First-principles data

r2SCAN on r2SCAN+rVV10 geometries predicts that an N atom (in a molecule with no bond to the surface; bonded to 2 C; accepting an H bond from O) of intact adsorbed imidazole on a-SiO2 with OH coverage of 4.1 nm⁻² (coverage 0.69 per nm²) (remark: one small patch, and a learned potential made the glass; the surface is metastable, as it has a lower form) has a Bader effective charge of nitrogen in the ground state of -1.31 e, a net Bader charge of the core-ionized nitrogen atom, core-hole charge included of -1.16 e and a screening electrons gained by the adsorbate with the core hole (Bader count, which overstates charge transfer) of 0.11.
hybrid DFT (HSE06) predicts that the Ni_In defect in bixbyite indium oxide (charge -1, spin 1, on the In site with 6 O at a mean 2.18 Å, about S6 symmetry, nucleus: Ni with 6 O at 2.15 Å, part of the defect and with the most spin) (remark: not checked against measurements) has a nuclear quadrupole coupling constant e²qQ/h of ⁶¹Ni of -3.10 MHz and a quadrupole asymmetry parameter of 0.00.
HSE06 on r2SCAN geometries predicts that an O atom (bonded to 2 In, 1 Ga and 1 Zn; 3.44 Å from the defect) at interstitial H (charge -1; as a hydroxyl; nearest metals Zn at 2.3 Å, In at 2.5 Å, In at 2.6 Å, In at 2.7 Å and In at 2.9 Å) in a-InGaZnO4 (cooling rate 270 K/ps) (remark: such values missed their lab check; a learned potential made the glass; metals trap two of the electrons, and in HSE06 such forms are almost never as stable as charge +1) has a nuclear quadrupole coupling constant C_Q of ¹⁷O of 5.24 MHz.
HSE06 on r2SCAN geometries predicts that an O atom (bonded to 3 In and 1 Zn; 3.53 Å from the defect) at interstitial H (charge +1; as a hydroxyl; nearest metals In at 2.6 Å, Zn at 2.6 Å, In at 2.7 Å, In at 2.9 Å and In at 3.0 Å) in amorphous In-Zn oxide (In:Zn = 1:1) (remark: such values missed their lab check; a learned potential made the glass; includes a lasting rearrangement of the glass) has a nuclear quadrupole coupling constant C_Q of ¹⁷O of 3.35 MHz.
r2SCAN+rVV10 predicts that a single platinum adatom on one pseudomorphic layer of Pt on Ir(111) (remark: the added element's arrangement is assumed) has a minimum adatom–Pt distance in the ground-state adsorption geometry of 2.58 angstrom, a had at the global-minimum site (zero at the clean surface's outermost atom) of 2.02 angstrom, a Bader charge at the preferred adsorption site of -0.08 e, a size of the adatom's Hirshfeld spin moment at its lowest-energy binding site of 0.00 Bohr magnetons and an energy in the hcp hollow less that in the fcc hollow of 0.115 eV.
PBEsol on r2SCAN+rVV10 geometries predicts that a free-standing (011) film of 8 cation layers cut from monoclinic (P21/c) HfO2 (with 3 HCl taken up on each face per 37 Å² cell) (remark: not checked against measurements) has an E_surf (mean of both faces, relative to the crystal and free HCl at 0 K) of -0.25 J m-2, an energy with respect to the bulk monoclinic (P21/c) phase and isolated HCl at 0 K of -73.4 meV per cation and a binding energy per adsorbed HCl relative to the pristine film (negative for favorable binding) of -1.463 eV.
HSE06 (partly with r2SCAN force constants) + T-matrix and Boltzmann transport predicts that the O_Ge defect in alpha-germanium (neutral, O relaxed off the site) (remark: the same calculation in r2SCAN missed its lab check; from a small supercell, whose images affect the defect strongly; rough, as an atom is too loosely held to be harmonic; rough, as it relaxed to another structure than r2SCAN's; that move may be an artifact of one k-point; rough, as its distortion may be an artifact of one k-point) has a defect concentration giving ΔκL/κL,0 = −10% at room temperature of 8.3e+17 cm^-3 and a defect concentration giving ΔκL/κL,0 = −50% at room temperature of 2.8e+19 cm^-3.
PBE0-D3(BJ)//ωB97X-D3(BJ) gives gaseous tBu-dad (name: 1,4-di-tert-butyl-1,4-diazabutadiene) (remark: not checked against measurements) an anion vertical electron detachment energy (VEDE) of 0.68 eV.
hybrid DFT (HSE06) gives W on Ga's site in wurtzite GaN in P63mc (in its lowest form at each charge) (remark: not checked against measurements) a (+2/+1) charge transition level above the VBM at -1.5% hydrostatic volume change of 1.883 eV, a (+2/+1) charge transition level above the VBM at +1.5% hydrostatic volume change of 1.911 eV, a (+2/+1) charge transition level above the VBM at -2% biaxial strain in the (001) plane of 1.815 eV, a (+2/+1) charge transition level above the VBM at +2% biaxial strain in the (001) plane of 1.839 eV, a (+2/+1) charge transition level above the VBM at -1% strain under uniaxial stress along [100], most favorable defect orientation of 1.858 eV and a (+2/+1) charge transition level above the VBM at +1% strain under uniaxial stress along [100], most favorable defect orientation of 1.887 eV.
transition-state theory on CCSD(T)//PBE0-D3(BJ) with Lindemann falloff predicts that the gas-phase reaction Al(CH3CH(CH2)CH3)2Cl → AlH(CH3CH(CH2)CH3)Cl + CH3C(CH2)CH3 (remark: the same calculation in ωB97M-V missed its lab check on main-group rates) has a log10(k/s⁻¹) at 300 °C and 100 Pa N2 of 1.9.
HSE06 + Boltzmann transport with a constant relaxation time predicts that tetragonal Au3Cd5 in I4/mcm (r2SCAN structure) (remark: the same calculation in r2SCAN missed its lab check on Hall coefficients for a constant mean free path) has a low-field ordinary Hall constant at 295 K for a field applied along the a direction (positive if hole-like) of -4.27 ×10⁻¹⁰ m³/C, a low-field ordinary RH (295 K, H ∥ c) of -8.43 ×10⁻¹⁰ m³/C and a direction-averaged ordinary low-field Hall coefficient RH at 295 K (negative for electrons) of -5.66 ×10⁻¹⁰ m³/C.
transition-state theory with Eckart tunneling on r2SCAN-D4//ωB97X-D3(BJ) gives the gas-phase protolysis Mo(CH2CHCH2)Cp(CO)2 + HCOOH → Mo(HCOO)Cp(CO)2 + CH3CHCH2 (remark: the same calculation in ωB97M-V missed its lab check on rates; a lower saddle may exist) a log10 of the high-pressure-limit rate constant (cm³ molecule⁻¹ s⁻¹) at 100 °C of -30.1, a log10 of the high-pressure-limit rate constant (cm³ molecule⁻¹ s⁻¹) at 200 °C of -26.8, a log10 of the high-pressure-limit rate constant (cm³ molecule⁻¹ s⁻¹) at 300 °C of -24.6 and a log10 of the high-pressure-limit rate constant (cm³ molecule⁻¹ s⁻¹) at 400 °C of -23.0.
r2SCAN+rVV10 predicts that the etch step (*Si)Si(OH)3 + HF(g) → *SiH + SiF(OH)3(g) (HF breaking the last Si-Si back bond) on H-Si(111) surface with each top Si atom singly terminated (1.15 nm² cell) (remark: its k-points omit Γ, so the gap may be too wide) has a position of the slab's lowest empty electronic level after the step and loss of any gaseous product (vacuum level set to zero) of -3.62 eV.
LAK on r2SCAN geometries predicts that an O atom (bonded to 2 In, 1 Ga and 1 Zn; 3.70 Å from the defect) at interstitial H (charge -1; as a hydroxyl; nearest metals Zn at 2.3 Å, In at 2.5 Å, Ga at 2.6 Å, In at 2.8 Å and In at 3.4 Å) in a-In–Ga–Zn–O with cation ratio In:Ga:Zn = 3:2:1 (remark: such values missed their lab check; a learned potential made the glass; it may ionize in a larger cell; metals trap two of the electrons, and in HSE06 such forms are almost never as stable as charge +1; the sign means little, as η is near 1) has a nuclear quadrupole coupling constant C_Q of ¹⁷O of -2.32 MHz.
non-spin-polarized r2SCAN+rVV10//rev-vdW-DF2 gives the reaction Al(CH3)* → Al* + CH3* on Al3Sc(111) (remark: the same calculation in rev-vdW-DF2 missed its lab check; these minima needn't be the lowest) a forward barrier height from the neighbouring reactant-side minimum to the transition state of 1.385 eV and a reverse barrier from the local minimum just after the transition state of 0.997 eV.
rev-vdW-DF2 predicts that dissociation of adsorbed COH into CO* and H* on Al-terminated Al3Ta(110) has a r(O···H) of the scissile bond in the transition structure of 1.33 angstrom, a magnitude of the imaginary frequency at the transition state in the rigid-slab approximation of 1351 cm⁻¹, a net charge on the adsorbate at the saddle point (Bader partitioning) of -1.49 e and an E_ZPE(TS) − E_ZPE(IS) of -0.16 eV.